potassium erbium oxide (KErO$_{2}$) in R-3m by r²SCAN → dimensionless Fröhlich coupling strength for electrons 2.70, conduction-band polaron binding energy 176 meV, electron-polaron mass m$_{pol}$ 1.2 mₑ, hole–LO-phonon Fröhlich coupling α$_{h}$ 4.22, binding energy of the hole polaron 279 meV, hole polaron effective mass 6.2 mₑ
ScAlCO in P6$_{3}$mc by r²SCAN → dimensionless Fröhlich coupling strength for electrons 1.07, conduction-band polaron binding energy 90 meV, electron-polaron mass m$_{pol}$ 0.82 mₑ, hole–LO-phonon Fröhlich coupling α$_{h}$ 1.14, binding energy of the hole polaron 96 meV, hole polaron effective mass 1.2 mₑ
magnesium zinc selenide (MgZnSe$_{2}$) in Pnma by r2SCAN+rVV10 and r2SCAN → dimensionless Fröhlich coupling strength for electrons 0.756, conduction-band polaron binding energy 26 meV, electron-polaron mass m$_{pol}$ 0.25 mₑ, hole–LO-phonon Fröhlich coupling α$_{h}$ 1.66, binding energy of the hole polaron 57 meV, hole polaron effective mass 1.2 mₑ
YBi3O6 in R-3 by r²SCAN → dimensionless Fröhlich coupling strength for electrons 3.20, conduction-band polaron binding energy 161 meV, electron-polaron mass m$_{pol}$ 2.4 mₑ, mean LO phonon frequency ω$_{LO}$ 48 meV
indium selenide (InSe) in Pnnm by r2SCAN+rVV10 and r2SCAN → dimensionless Fröhlich coupling strength for electrons 0.496, conduction-band polaron binding energy 11 meV, electron-polaron mass m$_{pol}$ 0.22 mₑ, hole–LO-phonon Fröhlich coupling α$_{h}$ 0.569, binding energy of the hole polaron 13 meV, hole polaron effective mass 0.37 mₑ
rock-salt RbH in Fm-3m by r2SCAN+rVV10 and r2SCAN → dimensionless Fröhlich coupling strength for electrons 1.98, conduction-band polaron binding energy 193 meV, electron-polaron mass m$_{pol}$ 0.72 mₑ, hole–LO-phonon Fröhlich coupling α$_{h}$ 3.05, binding energy of the hole polaron 302 meV, hole polaron effective mass 2.3 mₑ
Li$_{3}$AlGeO$_{5}$ in Pna2$_{1}$ by r²SCAN → dimensionless Fröhlich coupling strength for electrons 1.79, conduction-band polaron binding energy 160 meV, electron-polaron mass m$_{pol}$ 0.72 mₑ, mean LO phonon frequency ω$_{LO}$ 87 meV
OI-HfO$_{2}$ by r²SCAN → dimensionless Fröhlich coupling strength for electrons 2.49, conduction-band polaron binding energy 202 meV, electron-polaron mass m$_{pol}$ 2.2 mₑ, mean LO phonon frequency ω$_{LO}$ 78 meV
InGa3O6 in Cm by r²SCAN → dimensionless Fröhlich coupling strength for electrons 1.49, conduction-band polaron binding energy 86 meV, electron-polaron mass m$_{pol}$ 0.33 mₑ, hole–LO-phonon Fröhlich coupling α$_{h}$ 5.53, mean LO phonon frequency ω$_{LO}$ 57 meV
SrCaTiO4 in I4mm by r²SCAN → dimensionless Fröhlich coupling strength for electrons 3.03, conduction-band polaron binding energy 208 meV, hole–LO-phonon Fröhlich coupling α$_{h}$ 4.21, binding energy of the hole polaron 304 meV, mean LO phonon frequency ω$_{LO}$ 67 meV
YScGe$_{2}$O$_{7}$ in C2 by r²SCAN → dimensionless Fröhlich coupling strength for electrons 2.04, conduction-band polaron binding energy 141 meV, electron-polaron mass m$_{pol}$ 0.73 mₑ, hole–LO-phonon Fröhlich coupling α$_{h}$ 5.03, binding energy of the hole polaron 368 meV, mean LO phonon frequency ω$_{LO}$ 67 meV
Ca2Ta2O7 in C2/m by r²SCAN → dimensionless Fröhlich coupling strength for electrons 5.89, hole–LO-phonon Fröhlich coupling α$_{h}$ 4.21, binding energy of the hole polaron 309 meV, mean LO phonon frequency ω$_{LO}$ 69 meV
Ba(OH)Br in Pnma by r²SCAN → dimensionless Fröhlich coupling strength for electrons 3.25, conduction-band polaron binding energy 89 meV, electron-polaron mass m$_{pol}$ 0.78 mₑ, hole–LO-phonon Fröhlich coupling α$_{h}$ 6.45, mean LO phonon frequency ω$_{LO}$ 26 meV
calcium silver telluride (CaAg$_{2}$Te$_{2}$) in P-3m1 by r2SCAN+rVV10 and r2SCAN → dimensionless Fröhlich coupling strength for electrons 0.514, conduction-band polaron binding energy 11 meV, electron-polaron mass m$_{pol}$ 0.17 mₑ, hole–LO-phonon Fröhlich coupling α$_{h}$ 0.872, binding energy of the hole polaron 18 meV, hole polaron effective mass 0.55 mₑ
sodium niobium oxide (NaNbO$_{2}$) in P6$_{3}$/mmc by r²SCAN → dimensionless Fröhlich coupling strength for electrons 0.691, conduction-band polaron binding energy 42 meV, electron-polaron mass m$_{pol}$ 1.4 mₑ, hole–LO-phonon Fröhlich coupling α$_{h}$ 0.567, binding energy of the hole polaron 35 meV, hole polaron effective mass 0.77 mₑ
AlH3 in Cmcm by r²SCAN → dimensionless Fröhlich coupling strength for electrons 1.29, conduction-band polaron binding energy 180 meV, electron-polaron mass m$_{pol}$ 0.73 mₑ, hole–LO-phonon Fröhlich coupling α$_{h}$ 1.87, binding energy of the hole polaron 262 meV, hole polaron effective mass 1.7 mₑ